First-principles data

Sr$_{2}$CaSe$_{3}$ (Immm) by r²SCAN+rVV10 => energy offset between the first and second valence bands 0.00 eV
MnAmS$_{3}$ (Pnma) by r²SCAN => worst-axis resistivity scaling figure of merit ρ$_{0}$ × λ 63.2 ×10⁻¹⁶ Ω m², spin polarization of the current 100 %
BaLaMn$_{2}$Se$_{5}$ (P4/mmm) by r²SCAN+rVV10 => g(E$_{F}$) 0.12 per eV per atom
Ba$_{3}$OsN$_{3}$ (P6$_{3}$/m) by r²SCAN shifted to the HSE06 gap => long-wavelength refractive index 3.85, optical dielectric constant 14.9, n(589 nm) 2.19, optical anisotropy Δn in the long-wavelength limit 0.129, birefringence value (Δn) at λ = 589 nm 0.115, direct optical absorption onset E$_{onset}$ at 1 μm⁻¹ 0.54 eV
CaPd$_{4}$Si$_{4}$ (P4$_{2}$/nmc) by r²SCAN => average interband dielectric loss factor ε″ over the 800–2500 nm band 31
Cu$_{2}$PSe$_{3}$ (Imm2) by r²SCAN => Drude plasma energy ħΩ_p 2.87 eV, RMS Fermi velocity 4.75 ×10⁵ m/s, ρ·λ 42.1 ×10⁻¹⁶ Ω m², smallest intraband plasma frequency 0.91 eV, maximum plasma energy ħω_p 4.80 eV, electrical resistivity times electron mean free path (ρ·λ) for transport along the best axis 18.2 ×10⁻¹⁶ Ω m²
AcAu$_{3}$Si (I4mm) by r²SCAN => calculated energy gap 0.00 eV
Y$_{2}$Cu$_{7}$In$_{3}$ (P2/m) by r²SCAN => mean atomic volume 17.2 Å³/atom
Ga2CrVO6 (R3) by r²SCAN+U => in-plane electron effective mass m*$_{ab}$ 8.0 m₀, effective mass of electrons along the crystallographic c axis 5.9 m₀
Sc$_{2}$Ni$_{2}$Au (P4/mbm) by r²SCAN => second-order elastic constant C$_{11}$ 176 GPa, second-order elastic constant C$_{12}$ 115 GPa, second-order elastic constant C$_{13}$ 98.2 GPa, second-order elastic constant C$_{33}$ 145 GPa, second-order elastic constant C$_{44}$ 49.6 GPa, second-order elastic constant C$_{66}$ 46.4 GPa
Ce$_{4}$B$_{2}$N$_{5}$ (C2/m) by r²SCAN => second-order elastic constant C$_{44}$ 79.9 GPa, second-order elastic constant C$_{55}$ 108 GPa, second-order elastic constant C$_{66}$ 80.3 GPa, second-order elastic constant C$_{15}$ -6.3 GPa, second-order elastic constant C$_{25}$ -2.9 GPa, second-order elastic constant C$_{35}$ 11.1 GPa
La$_{4}$Pd$_{2}$Sn$_{5}$ (C2/m) by r²SCAN => bare intraband plasma frequency ħω_p 2.81 eV, minimum principal-axis bare plasma energy ħω_p,min 1.75 eV, lowest volume plasmon energy E$_{p}$ 12.55 eV, total solar absorptance of an opaque surface 48 %, luminous transmittance T$_{lum}$ for a 10 nm thin film 26 %, width of the energy range where the principal components of Re ε differ in sign 0.00 eV
Zr3RhPd2 (Cmmm) by r²SCAN => mean atomic volume 18.3 Å³/atom
Ca3Pd2Sb3 (Cmcm) by r²SCAN => bare intraband plasma frequency ħω_p 2.70 eV, minimum principal-axis bare plasma energy ħω_p,min 2.13 eV, lowest volume plasmon energy E$_{p}$ 13.26 eV, total solar absorptance of an opaque surface 58 %, luminous transmittance T$_{lum}$ for a 10 nm thin film 31 %, width of the energy range where the principal components of Re ε differ in sign 0.00 eV
MgGa$_{3}$Al$_{2}$ (Cmmm) by r²SCAN => B$_{0}$ 65 GPa
C$_{32}$H$_{30}$Mn$_{2}$N$_{2}$O$_{10}$ (P$\bar{1}$) by r²SCAN+rVV10 shifted to the HSE06 gap => calculated onset energy in excess of the band gap E$_{g}$ 0.01 eV, direct optical absorption onset E$_{onset}$ at 10 μm⁻¹ 4.24 eV, α$_{direct}$ at λ = 589 nm 0.00 per μm, ideal solar cell efficiency η (thickness L = 0.5 μm, direct absorption) 1.2 %